GdYN2 (R-3m, no. 166) by r²SCAN -> mean atomic volume 15.0 Å^3/atom